DFT results

- Y2N (R-3m): r²SCAN+D4 density 5.06 g/cm³, energy above competing phases 87 meV/atom, states at Fermi level 0.34 per eV per atom
- Sr2Rh2Ga (C2/c): r²SCAN+rVV10 formation energy -0.51 eV/atom
- Mn2CrSbO6 (R3): r²SCAN+U formation energy -2.03 eV/atom
- (510) monoclinic iron germanide surface: r2SCAN meta-GGA work function 4.42 eV
- LiHfGe (P4/nmm): r2SCAN meta-GGA shear modulus 59 GPa, Young's modulus 144 GPa
- Sr3Si2As4 (C2/c): DD-r²SCANH with spin-orbit coupling computed band gap 1.76 eV
- CuAl8Si7O28 (P1): r2SCAN meta-GGA magnetic moment 0.02 μB/atom
- Li4Ti2V3O10 (P-1): r²SCAN+U shear modulus 68 GPa, Young's modulus 170 GPa
- LuTiGe (P4/nmm): r2SCAN meta-GGA largest atomic moment 0.70 μB, magnetisation 0.10 T, size of the spin polarisation at Fermi level 34 %, lead of parallel spins over the best other order 13 meV per magnetic atom
- Pd5AgSi (P4/mmm): r²SCAN+rVV10 shear modulus 54 GPa, Young's modulus 147 GPa
- Cd8Ga8P8OS7 (P1): r²SCANh formation energy -0.69 eV/atom
- TiNb2AlC2 (P6_3/mmc): r2SCAN meta-GGA volume 13.1 Å³/atom
- NaSbSe2 (I4_1/amd), non-spin-polarized: r2SCAN meta-GGA density 5.02 g/cm³, cohesive energy 2.88 eV/atom, states at Fermi level 0.027 per eV per atom [observed: NaSbSe2 (β, NaCl type, high-temperature modification, Fm-3m): density = 4.68 g/cm³ (directly measured, not X-ray density)]
- Ti2GaO (P6_3/mmc): r2SCAN meta-GGA volume 12.7 Å³/atom
- La4Ge3 (I-43d), no spin: r2SCAN meta-GGA volume 29.7 Å³/atom
- (100) rock-salt niobium carbide surface (Fm-3m), slab: large: r2SCAN meta-GGA adsorption energy of H by r2SCAN 0.275 eV
- ErWC2 (R-3m): r2SCAN meta-GGA density 12.77 g/cm³, states at Fermi level 0.419 per eV per atom
- Cr3Ni5 (Cmmm): r2SCAN meta-GGA density 8.22 g/cm³, energy above competing phases 34 meV/atom, cohesive energy 4.16 eV/atom, states at Fermi level 0.93 per eV per atom
- (30-31) CaPd2Au3 surface (P6/mmm): r2SCAN meta-GGA surface energy 1.12 J/m2
- Gd3Y5O12 (P1), interstitial Na: r2SCAN meta-GGA binding energy of one added Na atom -2.50 eV, voltage for one added Na atom -2.50 V, volume that one added Na atom takes up 7.5 Å³, change of the cell's net moment with one Na atom added 1 μB
- Li2MgCdP2 (P-4m2): r²SCAN+rVV10 bulk modulus 59 GPa
- B19 WIr (Pmma), (100) surface: RPBE adsorption energy of whole N2 in RPBE -0.41 eV
- (10-14) rhombohedral BiAlO3 surface (R3c): r2SCAN meta-GGA surface energy 1.20 J/m2
- ZrAl (Fm-3m), non-spin-polarized: r2SCAN meta-GGA computed band gap 0.00 eV [observed: ZrAl (Cmcm): band gap = 0 eV (metallic, no gap)]